First-principles data

ordered Hf₀.₇₅Zr₀.₂₅O₂ (Pmm2, no. 25), -0.8% (100) biaxial strain by DFT (PBEsol) → a-axis lattice constant 3.584 Å, cell length b 7.064 Å, c-axis lattice parameter 5.101 Å, D_calc 9.705 g/cm^3, nearest-neighbor distance averaged over all atoms 2.061 Å, distance from oxygen to the closest atom in its first coordination shell 2.052 Å
MgGeN₂ (R3m, no. 160), at 15 GPa by DFT (PBEsol) → a-axis lattice constant 3.110 Å, c-axis lattice parameter 15.79 Å, D_calc 4.705 g/cm^3, nearest-neighbor distance averaged over all atoms 1.844 Å, relative change in volume ΔV/V_0 -8.352 % [measured: MgGeN2 (Pna21) at ambient pressure: density = 4.41 g/cm³ (X-ray density, X-ray powder diffraction)]
In₂GaAs₃ (P6₃mc, no. 186), -1% (0001) biaxial strain by DFT (PBE) → a-axis lattice constant 4.221 Å, c-axis lattice parameter 21.21 Å, D_calc 5.319 g/cm^3, nearest-neighbor distance averaged over all atoms 2.575 Å, distance from arsenic to the closest atom in its first coordination shell 2.500 Å, maximum distance from As to its first-shell neighbors 2.684 Å
In₂GaAlN₄ (P3m1, no. 156), uniaxially strained by +1.2% along [0001] by DFT (PBEsol) → a-axis lattice constant 3.323 Å, c-axis lattice parameter 11.07 Å, D_calc 5.997 g/cm^3, nearest-neighbor distance averaged over all atoms 1.996 Å, distance from nitrogen to the closest atom in its first coordination shell 1.897 Å, maximum distance from N to its first-shell neighbors 2.197 Å
TaN (P-62m), -1.5% biaxial strain in the (0001) plane by DFT (PBEsol) → a-axis lattice constant 5.105 Å, c-axis lattice parameter 2.922 Å, D_calc 14.73 g/cm^3, nearest-neighbor distance averaged over all atoms 2.061 Å, distance from nitrogen to the closest atom in its first coordination shell 2.020 Å, maximum distance from N to its first-shell neighbors 2.142 Å [measured: unstrained TaN (ε, hexagonal, P-62m): a = 5.191, c = 2.906 Å, density = 13800 kg/m³]
Ca₅EuAg₃Si₅ (Cm, no. 8) by PBE+U → a-axis lattice constant 10.92 Å, cell length b 4.536 Å, c-axis lattice parameter 14.31 Å, conventional unit cell angle β 110.5 deg
ordered InP₀.₅As₀.₅ (P4̄m2, no. 115) by DFT (PBEsol) → a-axis lattice constant 4.232 Å, c-axis lattice parameter 5.980 Å, D_calc 5.203 g/cm^3, nearest-neighbor distance averaged over all atoms 2.577 Å, distance from arsenic to the closest atom in its first coordination shell 2.620 Å, maximum distance from As to its first-shell neighbors 2.620 Å
BaCrSb₂ (I4/mmm, no. 139), at 1.5 GPa by DFT (PBEsol) → a-axis lattice constant 4.279 Å, c-axis lattice parameter 24.36 Å, D_calc 6.446 g/cm^3, nearest-neighbor distance averaged over all atoms 2.959 Å, distance from barium to the closest atom in its first coordination shell 3.449 Å, maximum distance from Ba to its first-shell neighbors 4.279 Å